Computed values

1. Zr2NbC2N [#164]: PBEsol average DOS within approximately ±0.4 eV of the Fermi level 0.272 states/eV per atom
2. Pt2Pd2GeSi3 [#6], Bi_Si center (site 3 of 3), under -1.6% of biaxial strain in the (001) plane (on the ordered crystal's own axes), 8.33% Bi: r2SCAN average DOS within approximately ±0.4 eV of the Fermi level 0.303 states/eV per atom
3. Ti8Si7Ge [#12], Sn_Si center (site 2 of 5), 1 in 14: PBEsol average DOS within approximately ±0.4 eV of the Fermi level 0.601 states/eV per atom
4. TiTaSi2 [R-3m], Zr substituting for Ta, 25% Zr: WC average DOS within approximately ±0.4 eV of the Fermi level 0.517 states/eV per atom
5. NbSiC2 [#156]: PBEsol average DOS within approximately ±0.4 eV of the Fermi level 0.324 states/eV per atom
6. Hf2TiVO8 [P2/m], neutral O vacancy (next to 2 Hf and 1 V), 24-atom cell: PBEsol average DOS within approximately ±0.4 eV of the Fermi level 0.316 states/eV per atom, electron spin polarization in an energy window around E_F 84.21 %, net spin magnetic moment per cell 4 Bohr magnetons, maximum atom-resolved spin moment 1.255 Bohr magnetons
7. GeTeSe, 2D slab: PBE average DOS within approximately ±0.4 eV of the Fermi level 0.480 states/eV per atom
8. WMo [#65], Nb_Mo center, 6.25% Nb: vdW-DF-C09 average DOS within approximately ±0.4 eV of the Fermi level 0.535 states/eV per atom